Simulation summary

Q: What does transition-state theory on HSE06-D3(BJ)//r2SCAN+rVV10 give for the reaction CH2CH(CH3)2* → H* + CH2C(CH3)2(g) (β-hydride elimination; the group's β H atom goes to the Si atom that bore the alkyl) at the two atoms of one dimer (Si-CH2CH(CH3)2 and Si-H) on 2×1-reconstructed Si(001) with all other surface sites terminated by H (2.36 nm² supercell) (remark: not checked against measurements)?
A: The lg(k/s⁻¹) for passage through the transition state at 400 °C is -8.0, the lg(k/s⁻¹) for passage through the transition state at 600 °C is -3.1, the lg(k/s⁻¹) for passage through the transition state at 800 °C is 0.0 and the lg(k/s⁻¹) for passage through the transition state at 1000 °C is 2.1.

Task: estimate the PBEsol result for random vacancies on the Al sublattice of AlCu (C2/m) (24% of Al sites, equivalent to 12.0 per 100 total lattice sites) (remark: the lattice partly rebuilt itself on relaxing; a cell changed shape, which a film might not allow; not fully relaxed).
Answer: DOS at EF 0.27 states/(eV atom)

Task: estimate the r2SCAN result for Sc- and F-doped o-ZrO2 (Pca2₁), Sc on 3.12% of cation sites and F on 1.56% of anion sites (at zero stress, one Zr31ScO63F SQS realization, spatially uniform switching, roles of polar and spacer layers exchanged) (remark: not checked against measurements; another path to the same state is lower).
Answer: ferroelectric switching barrier 83.6 meV per formula unit

Task: estimate the HSE06 result for interstitial O near the a-Al2O3/a-InGaZnO4 interface (2.3 Å into the amorphous Al2O3 from interface 1, bonded to 1 Al + 1 In + 1 O at charge +1, bonded to 2 Al + 1 In at charge -2, Fermi level at the VBM of amorphous InGaZnO4, against O2 molecules) (remark: one site in one model; not checked against measurements).
Answer: formation energy (q = +1) -0.01 eV

Q: What does HSE06 on r2SCAN geometries give for an O atom (bonded to 2 Ga and 2 Zn; to 2 Ga and 1 Zn without the defect; 2.75 Å from the defect) at an O vacancy holding two H (charge +2; as one H on metal and a hydroxyl; the missing O was bonded to 2 In and 2 Zn; nearest metals In at 2.0 Å, In at 2.2 Å, Zn at 2.2 Å, Zn at 2.3 Å and Ga at 3.4 Å) in amorphous InGaZnO4 of low density (5.24 g/cm³) (remark: such values missed their lab check; a learned potential made the glass)?
A: The ¹⁷O NMR quadrupolar coupling parameter C_Q is 3.50 MHz.

Task: estimate the r2SCAN+rVV10 result for one Kr atom in a-Si2N2O (bottleneck of one simulation cell, ring of 6 Si + 5 N + 1 O, centred 1.72 Å from the closest atom of the pristine glass, closest contact Kr···Si 2.35 Å) (remark: a learned potential made the glass; bonds of the glass change).
Answer: length of the diffusive jump over the energy barrier 6.3 Å, max net atomic shift over the hop (glass atoms only) 0.3 Å, activation energy for that single hop out of the shallower well (coarser computational settings) 4.41 eV and ETS − E(deeper site) for that single hop at coarser settings 6.11 eV

Task: estimate the r2SCAN on r2SCAN+rVV10 geometries result for a surface Ni atom (bonded to H and 4 Si, and to Si of the adsorbate; 0.2 Å above the adsorbate-free surface's top heavy atom) beside intact adsorbed SiH3 on bare NiSi(010), in the setting Pnma, whose b is the shortest axis (coverage 0.89 per nm²) (remark: the thin slab distorts; the surface is metastable, as it has a lower form; at best metastable, as a reacted form is lower).
Answer: initial-state Bader charge of Ni (no core hole) -0.39 e and Bader charge on Ni in the core-hole state, including the charge of the hole -0.01 e

Q: What does transition-state theory on r2SCAN+rVV10 give for the reaction C=C + H2O → C(OH)-CH of one molecule with one C=C bond in a-C:H (36 at.% H, C96H54) (at one 1.34 Å bond picked as typical, with the attacked C bonded to 1 H and 2 C, and the double bond's other C to 1 H and 2 C at angles of 119° and 121° to the bond) (remark: not checked against measurements; the glass is a bond-switching model; no tunnelling or back reaction)?
A: The log10 prefactor (s⁻¹, incl. ZPE term, 25 °C) is 14.4, the log10 of the first-order rate constant in s⁻¹ at 400 °C for a molecule adjacent to the bond is -5.5, the log10 of the rate in s⁻¹, normalized per bond, at the equilibrium gas loading for 1 bar and 400 °C is -13.8, the log10 prefactor (s⁻¹, incl. ZPE term, 400 °C) is 13.4, the log10 of the first-order rate constant in s⁻¹ at 900 °C for a molecule adjacent to the bond is 2.2 and the log10 of the rate in s⁻¹, normalized per bond, at the equilibrium gas loading for 1 bar and 900 °C is -5.4.

Q: What does optB88-vdW//r2SCAN+rVV10 give for the reaction Hf(NMe2)4 → C8H23HfN4* + H* (by C-H scission; Hf(NMe2)4 = tetrakis(dimethylamido)hafnium) at a full inhibitor layer of iodoethane (bound by EtI → C2H4* + I* + ½ H2; 2.7 per nm²), less one molecule per cell, on bare W(110) (1.48 nm² cell) (remark: not checked against measurements; the inhibitors move aside, over an unknown barrier; the reference layer relaxed to a lower form)?
A: The transition-state level, with the zero of energy at the separated reactants is -0.08 eV, the energy barrier with respect to the adsorbed state is 1.03 eV, the increase in TS energy caused by the inhibitor, relative to the uninhibited surface, each at its best site is 2.84 eV and the reaction energy from the separated reactants to the adsorbed products is -1.45 eV.

Task: estimate the r2SCAN result for B on Al's site next to O on N's site in wurtzite AlN (P63mc) (charge +1, atom: O with 3 Al at 1.83 to 1.84 Å, part of the defect).
Answer: ground-state partial charge on oxygen from Bader analysis -1.69 e

Q: What does ωB97M-V//PBE0-D3(BJ) give for the gas-phase reaction WO → W + O (remark: not checked against measurements; spin-orbit coupling is treated only roughly; a ground state's spin is unsure)?
A: The BDE at 298 K is 690.9 kJ/mol, the Gibbs free energy of reaction at 298 K and 1 bar is 656 kJ/mol, the Gibbs free energy of reaction at 500 K and 1 bar is 632 kJ/mol and the Gibbs free energy of reaction at 700 K and 1 bar is 608 kJ/mol.

Task: estimate the DD-PBE0 on HSE06 geometries result for carbon incorporated on the oxygen sublattice complexed with nitrogen incorporated on the oxygen sublattice in monoclinic HfO2 (P21/c) (charge 0, spin 1/2, on the O site with 4 Hf at a mean 2.20 Å and the O site with 3 Hf at a mean 2.08 Å, about C1 symmetry, nucleus: Hf with 6 O at 2.07 to 2.19 Å and 1 N at 2.35 Å, 2.99 Å from the atom with the most spin) (remark: this charge is never the stable one).
Answer: Voronoi spin population of the atom 0.028 electrons

Task: estimate the r2SCAN+rVV10//rev-vdW-DF2 result for SiClCH3 on the Co/Si-terminated (100) surface of CoSi (remark: the same calculation in rev-vdW-DF2 missed its lab check; the slab's lower magnetic state isn't used).
Answer: energy of formation from CH4(g), SiH4(g), HCl(g) and H2(g) -1.80 eV

Q: What does r2SCAN+rVV10 give for polar orthorhombic (Pca21) Hf0.5Zr0.5O2 with Ca on 3.12% of the cation sites and compensating vacancies on 1.56% of the O sites (Zr16Hf15CaO63 SQS supercell, one configuration, matched to the polar phase's (001) plane at +2% biaxial strain, own lowest-energy orientation)?
A: The cell volume divided by the number of cation sites is 34.39 Å³ and the half the trace of the in-plane stress tensor (tensile positive) is 5.8 GPa.

Task: estimate the CCSD(T)//ωB97X-D3(BJ) result for the gas-phase EI fragmentation pathway WClBr2 + e⁻ → WClBr + Br⁺ + 2e⁻ (remark: not checked against measurements; a ground state's spin is unsure).
Answer: thermochemical onset at 0 K 15.41 eV

Task: estimate the harmonic transition-state theory on RPBE//rev-vdW-DF2 result for the Langmuir–Hinshelwood reaction between NH3* and I* giving NH2* and HI* on Si-terminated TiSi(210) (axis convention b < c < a) (remark: a lower minimum lies just before the saddle).
Answer: log10 of the forward rate constant in s⁻¹ at 200 °C, per site at unit coverages -2.8, log10 of the forward rate constant in s⁻¹ at 300 °C, per site at unit coverages -0.1 and log10 of the forward rate constant in s⁻¹ at 400 °C, per site at unit coverages 1.9

Q: What does RPBE ΔSCF on r2SCAN+rVV10 geometries give for an N atom (bonded to 2 C and Zr, and to Ru of the surface; one of 2 alike) of intact adsorbed ZrCp(NMe2)3 on clean RuAl(110) slab (1.00 nm⁻² coverage) (remark: its lab check passed, but had no case like this)?
A: The Fermi-referenced N 1s XPS binding energy calibrated to a single measured peak is 398.69 eV.

Q: What does r2SCAN+rVV10 give for substitutional N_O at the 180° domain boundary on (100) in tetragonal PbTiO3 (a and b locked to those of SrTiO3, defect with q = -1 at (0, 0.5, 0.5) (non-polar parent cell, fractional), A_wall = 65 Å² per defect, flat-wall switching path) (remark: not checked against measurements; uncorrected for its images' field, which can attract the wall)?
A: The easier-direction activation barrier for a domain-wall step across the defect is 0.272 eV, the Ea for the wall step through the defect, harder direction is 0.298 eV, the ΔE_barrier for the DW to pass the defect, overall, easier direction is 0.354 eV and the ΔE_barrier for the DW to pass the defect, overall, harder direction is 0.354 eV.

Q: What does PBEsol ΔSCF on r2SCAN+rVV10 geometries give for a surface Mo atom (bonded to 10 Mo, and to N of the adsorbate; 0.1 Å above the adsorbate-free surface's top heavy atom) beside intact adsorbed SiMe3(NEt2) on clean (110) surface of molybdenum (0.89 nm⁻² coverage) (remark: its lab check passed, but had no case like this)?
A: The Fermi-referenced Mo 3d5/2 XPS binding energy calibrated to a single measured peak is 227.79 eV and the Mo 3d5/2 relative binding energy (substrate line set to zero) is -0.11 eV.

Task: estimate the RPBE-D3//r2SCAN+rVV10 result for GaEt3 adsorbed on α-cristobalite SiO2(101) with 4.9 single silanols per nm² (adsorbed as the whole molecule, 0.61 per square nanometre) (remark: the same calculation in r2SCAN+rVV10 missed its lab check).
Answer: adsorption energy E_ads (negative = exothermic) -0.76 eV

Task: estimate the r2SCAN+rVV10 result for perovskite-type LaScO3 ((001) epitaxial film at a biaxial misfit strain of +1%, P21/m phase) (remark: not checked against measurements).
Answer: O contribution to the valence band maximum 0.95, normalised weight w_Sc at the conduction band edge 0.58 and normalised weight w_La at the conduction band edge 0.37

Task: estimate the HSE06-D3//r2SCAN+rVV10 result for EtOH adsorbed on fluorinated bixbyite In2O3(111), with 3.4 bridging F per nm² (adsorbed as the whole molecule, 0.56 per square nanometre) (remark: not checked against measurements).
Answer: adsorption energy E_ads (negative = exothermic) -1.39 eV

Task: estimate the transition-state theory on rev-vdW-DF2 on r2SCAN+rVV10 geometries result for one Ar atom on free-standing monolayer h-BN with a six-atom hole (one ring) whose 6 rim atoms each carry one H (remark: not checked against measurements; rough, by a factor of ten or more; no tunnelling).
Answer: log10 of the permeation rate per pore in s⁻¹ from the gas at 1 bar and 25 °C -20.4 and log10 of the permeation rate per pore in s⁻¹ from the gas at 1 bar and 400 °C -5.6

Q: What does r2SCAN give for H_i in a-In-Ga-Zn-O (In:Ga:Zn = 1:1:2) (charge state +1, OH group bound to Ga (1.90 Å) and Zn (2.07 Å) through O, H···O distance to the next O 2.27 Å) (remark: a learned potential made the glass; this method's wavenumbers just missed their lab check)?
A: The ν_O-H (harmonic) is 3537 1/cm, the O–H bond distance is 0.978 Å and the Bader charge on H is 0.61 e.

Task: estimate the r2SCAN-D4//ωB97X-D3(BJ) result for the splitting of a free PO2Br molecule into neutral POBr and O fragments (remark: not checked against measurements).
Answer: bond cleavage energy at 0 K 5.04 eV

Q: What does transition-state theory on r2SCAN+rVV10 give for the ligand transfer O* + NbF5 → O-NbF4* + F*, which hands F to a top Cu atom (originally bonded to 1 O) on bare (111) facet of Cu2O (1.24 nm² surface cell) (remark: not checked against measurements; a higher saddle may lie on the way; a ligand has nearly transferred in the adsorbed state; a lower path may exist; a spin crossing wasn't calculated; a surface atom is also pulled from its site; an electron probably moves on adsorption; its electronic state is in doubt; much of the barrier may be the way back from a partly reacted state; other bonds change too; the surface has already gained unpaired spins)?
A: The log10(k/s⁻¹) from the adsorbed state at 150 °C is 4.0, the log10(k/s⁻¹) from the adsorbed state at 250 °C is 5.9 and the log10(k/s⁻¹) from the adsorbed state at 350 °C is 7.2.

Task: estimate the r2SCAN+rVV10 result for the system of one CO molecule and an unsupported graphene layer with a benzene-like C6 unit cut out and each of the 6 rim atoms functionalized with one H (remark: r2SCAN+rVV10 missed its lab check on the few such cases measured).
Answer: potential energy at the permeation saddle point relative to infinite gas–sheet separation 1.66 eV, physisorption energy (negative if bound) -0.195 eV and penetration barrier relative to the physisorption minimum 1.85 eV

Task: estimate the r2SCAN+rVV10//rev-vdW-DF2 result for the reaction N2H4* → 2 NH2* on Ru(0001) precovered with 1.9 acac per nm² (1.59 nm² cell, acac: acetylacetonate) (remark: the same calculation in rev-vdW-DF2 missed its lab check on clean surfaces' barriers; the clean surface's cell may differ in width).
Answer: ΔΔE_TS (covered − clean, each vs. gas phase) -0.24 eV

Q: What does transition-state theory on RPBE with r2SCAN+rVV10's prefactor give for a single Mo adatom on Cu(111) with 0.25 ML Zr substituted into the top layer (remark: not checked against measurements; the added element's arrangement is assumed; only a scale, as the barrier is under 3 kT)?
A: The k_hop per path along the easiest direction (T = 25 °C) is 2.7e+11 s⁻¹, the k_hop per path along the easiest direction (T = 100 °C) is 3.9e+11 s⁻¹, the k_hop per path along the easiest direction (T = 250 °C) is 5.9e+11 s⁻¹ and the k_hop per path along the easiest direction (T = 400 °C) is 7.4e+11 s⁻¹.

Q: What does LAK on r2SCAN geometries give for an O atom (bonded to 2 In and 2 Zn; 3.89 Å from the defect) at interstitial H (charge +1; as a hydroxyl; nearest metals In at 2.5 Å, In at 2.7 Å, In at 2.7 Å, Zn at 2.8 Å and Zn at 2.9 Å) in amorphous In-Zn mixed oxide with a molar In-to-Zn ratio of 1:1 (remark: such values missed their lab check; a learned potential made the glass; includes a lasting rearrangement of the glass)?
A: The ¹⁷O NMR quadrupolar coupling parameter C_Q is 0.87 MHz.

Q: What does r2SCAN+rVV10 give for tetragonal (P4mm) BaTiO3(001) sandwiched between short-circuited Ir(001) electrodes (17 cation planes thick, ending in TiO2, fcc Ir strained to fit the film, abrupt single-domain model, at the interface that the polarization points toward) (remark: not checked against measurements)?
A: The out-of-plane separation Δz between the film's outermost cations and the electrode's terminating plane is 1.95 Å, the intralayer buckling of the electrode's 1st layer is 0.00 Å, the electrode Bader charge (half nearest the interface) is 0.37 e/nm², the average net Bader charge of the outermost O in the film is -1.15 e and the maximum height of the film's O atoms above its outermost cation plane is -0.10 Å.

Q: What does LAK on r2SCAN geometries give for an O atom (bonded to 1 In, 1 Ga and 2 Zn; 3.79 Å from the defect) at interstitial H (charge -1; as H on metal; nearest metals Ga at 1.7 Å, Zn at 1.8 Å, Ga at 2.2 Å, Ga at 2.6 Å and In at 3.5 Å) in amorphous mixed oxide of indium, gallium and zinc in the atomic proportions 1:3:6 (remark: such values missed their lab check; a learned potential made the glass; usually not the lowest form at this charge)?
A: The ¹⁷O NMR quadrupolar coupling parameter C_Q is 1.69 MHz.